Calculated properties

NiPd2F6 [Pbca]
functional: r²SCAN+U
computed minimum direct band gap: 1.50 eV

NaLiS [P4/nmm]
functional: HSE06
computed minimum direct band gap: 4.18 eV